Simulation summary

- Cl-doped ZnSe (F-43m, 6.25% of Se sites substituted, 1.4×10²¹ cm⁻³), periodic array of neutral dopants, at the undoped r2SCAN lattice, site symmetry -43m: r²SCAN (remark: not checked against measurements) mean nearest-neighbor distance of Cl 2.582 Å, displacement of Cl from the lattice site 0.00 Å, mean nearest-neighbor distance of the replaced atom in the undoped host 2.454 Å